Computed values

Compound & Space group & Functional & Elastic Debye temperature [K] \\
\hline
Ti$_2$N$_2$O & Cmc2$_1$ & PBEsol & 415.3 \\